Calculated properties

Formula, System, Functional, Remark, Result
amorphous oxide with a metal composition of In:Ga:Zn = 2:1:1, "O atom (bonded to 2 In and 1 Ga; 2.72 Å from the defect) at an O vacancy holding one H (charge -1; as H on metal; the missing O was bonded to 1 In and 2 Ga; nearest metals Ga at 1.9 Å, In at 2.0 Å, Ga at 2.7 Å, Zn at 3.1 Å and Zn at 3.3 Å)", LAK on r2SCAN geometries, "such values missed their lab check; a learned potential made the glass; it may ionize in a larger cell; metals trap two of the electrons, and in HSE06 such forms are almost never as stable as charge +1", ¹⁷O quadrupole coupling constant (C_Q) -3.94 MHz
InGaZnO4 in the amorphous phase, "O atom (bonded to 3 Ga; 2.62 Å from the defect) at interstitial H (charge -1; as H on metal; nearest metals Zn at 1.6 Å, Ga at 1.8 Å, Ga at 2.7 Å, In at 3.1 Å and Ga at 3.3 Å)", r²SCAN, such values missed their lab check; a learned potential made the glass; usually not the lowest form at this charge, ¹⁷O quadrupole coupling constant (C_Q) 5.74 MHz; quadrupolar asymmetry 0.37
amorphous oxide with a metal composition of In:Ga:Zn = 1:2:1, "O atom (bonded to 2 In, 1 Ga and 1 Zn at 1.84 to 2.47 Å), pristine, quenched model 3", HSE06 on r2SCAN geometries, "such values missed their lab check; a learned potential made the glass; the sign means little, as η is near 1", ¹⁷O quadrupole coupling constant (C_Q) -3.02 MHz
amorphous oxide with a metal composition of In:Ga:Zn = 2:3:1, "O atom (bonded to 2 In and 1 Ga; 2.84 Å from the defect) at interstitial H (charge -1; as H on metal; nearest metals In at 1.8 Å, In at 2.1 Å, Ga at 2.9 Å, In at 3.0 Å and Ga at 3.4 Å)", LAK on r2SCAN geometries, "such values missed their lab check; a learned potential made the glass; usually not the lowest form at this charge; the sign means little, as η is near 1", ¹⁷O quadrupole coupling constant (C_Q) -3.81 MHz
amorphous oxide with a metal composition of In:Ga:Zn = 1:1:4, "O atom (bonded to 1 In, 1 Ga and 2 Zn; 2.87 Å from the defect) at interstitial H (charge +1; as a hydroxyl; nearest metals Ga at 2.5 Å, Zn at 2.5 Å, Zn at 2.6 Å, Zn at 2.7 Å and In at 2.8 Å)", HSE06 on r2SCAN geometries, such values missed their lab check; a learned potential made the glass, ¹⁷O quadrupole coupling constant (C_Q) 2.10 MHz
amorphous In-Ga-Zn oxide (In:Ga:Zn = 3:1:1), "O atom (bonded to 1 In, 1 Ga and 1 Zn at 1.82 to 2.10 Å), defect-free, quenched sample 3", HSE06 on r2SCAN geometries, "such values missed their lab check; a learned potential made the glass; the sign means little, as η is near 1", ¹⁷O quadrupole coupling constant (C_Q) 4.05 MHz
amorphous InZnO_x (In/Zn = 1/1), "O atom (bonded to 3 In and 1 Zn; 3.41 Å from the defect) at an O vacancy (charge +2; the missing O was bonded to 4 In; nearest metals In at 1.8 Å, In at 2.3 Å, In at 2.7 Å, In at 2.7 Å and In at 3.4 Å)", r²SCAN, such values missed their lab check; a learned potential made the glass; the structure isn't a minimum in HSE06; includes a lasting rearrangement of the glass, ¹⁷O quadrupole coupling constant (C_Q) -4.24 MHz; quadrupolar asymmetry 0.55
amorphous oxide with a metal composition of In:Ga:Zn = 3:1:2, "O atom (bonded to 3 In and 1 Zn at 1.89 to 2.49 Å), pristine, quenched model 3", r2SCAN with semicore states, "such values missed their lab check; a learned potential made the glass; the sign means little, as η is near 1", ¹⁷O quadrupole coupling constant (C_Q) -1.51 MHz
amorphous In-Ga-Zn oxide (In:Ga:Zn = 4:2:3), "O atom (bonded to 2 In and 2 Zn; 2.77 Å from the defect) at interstitial H (charge -1; as H on metal; nearest metals In at 1.8 Å, Zn at 2.3 Å, In at 2.8 Å, Zn at 3.0 Å and Zn at 3.1 Å)", HSE06 on r2SCAN geometries, "such values missed their lab check; a learned potential made the glass; usually not the lowest form at this charge; the sign means little, as η is near 1", ¹⁷O quadrupole coupling constant (C_Q) -1.77 MHz
amorphous oxide with a metal composition of In:Ga:Zn = 2:2:1, "O atom (bonded to 2 Ga and 1 Zn at 1.86 to 2.01 Å) (the higher in coupling of 2 such), pristine, quenched model 1", r²SCAN, such values missed their lab check; a learned potential made the glass, ¹⁷O quadrupole coupling constant (C_Q) 6.11 MHz; quadrupolar asymmetry 0.74
amorphous oxide with a metal composition of In:Ga:Zn = 1:3:6, "O atom (bonded to 1 In and 3 Zn; 2.97 Å from the defect) at interstitial H (charge +1; as a hydroxyl; nearest metals Zn at 2.4 Å, Ga at 2.5 Å, Zn at 2.6 Å, Zn at 2.8 Å and Zn at 2.9 Å)", r²SCAN, such values missed their lab check; a learned potential made the glass, ¹⁷O quadrupole coupling constant (C_Q) 3.04 MHz; quadrupolar asymmetry 0.11
amorphous InGaO_x (In/Ga = 3/1), "O atom (bonded to 2 In and 1 Ga; 3.35 Å from the defect) at interstitial H (charge -1; as a hydroxyl; nearest metals Ga at 2.4 Å, Ga at 2.5 Å, In at 2.7 Å, Ga at 2.8 Å and In at 3.0 Å)", HSE06 on r2SCAN geometries, "such values missed their lab check; a learned potential made the glass; it may ionize in a larger cell; metals trap two of the electrons, and in HSE06 such forms are almost never as stable as charge +1; includes a lasting rearrangement of the glass; the sign means little, as η is near 1", ¹⁷O quadrupole coupling constant (C_Q) 4.63 MHz
amorphous InGaO_x (In/Ga = 1/1), "O atom (bonded to 1 In and 2 Ga at 1.82 to 2.20 Å), pristine, quenched model 2", r2SCAN with semicore states, such values missed their lab check; a learned potential made the glass, ¹⁷O quadrupole coupling constant (C_Q) 4.27 MHz
amorphous oxide with a metal composition of In:Ga:Zn = 1:1:2, "O atom (bonded to 2 In and 1 Zn; to 3 In and 1 Zn without the defect; 3.18 Å from the defect) at interstitial H (charge -1; as H on metal; nearest metals Ga at 1.6 Å, Zn at 2.1 Å, Zn at 3.0 Å, In at 3.2 Å and Zn at 3.3 Å)", LAK on r2SCAN geometries, such values missed their lab check; a learned potential made the glass; usually not the lowest form at this charge; includes a lasting rearrangement of the glass, ¹⁷O quadrupole coupling constant (C_Q) 3.49 MHz
amorphous oxide with a metal composition of In:Ga:Zn = 1:3:2, "O atom (of a hydroxyl; neighbours Ga at 1.99 Å (which has 5 O), Ga at 2.02 Å (4 O), In at 2.43 Å (5 O); H at 0.971 Å; 0.97 Å from the defect) at an O vacancy holding two H (charge +2; as one H on metal and a hydroxyl; the missing O was bonded to 2 In, 1 Ga and 1 Zn; nearest metals Ga at 1.7 Å, In at 2.2 Å, Zn at 2.6 Å, In at 2.7 Å and Ga at 3.7 Å)", r²SCAN, such values missed their lab check; a learned potential made the glass, ¹⁷O quadrupole coupling constant (C_Q) -6.41 MHz; quadrupolar asymmetry 0.26
Ga2O3 in the amorphous phase, "O atom (bonded to 3 Ga; 3.70 Å from the defect) at an O vacancy (charge +2; the missing O was bonded to 3 Ga; nearest metals Ga at 2.0 Å, Ga at 2.1 Å, Ga at 2.7 Å, Ga at 3.0 Å and Ga at 3.0 Å)", HSE06 on r2SCAN geometries, such values missed their lab check; a learned potential made the glass, ¹⁷O quadrupole coupling constant (C_Q) 5.79 MHz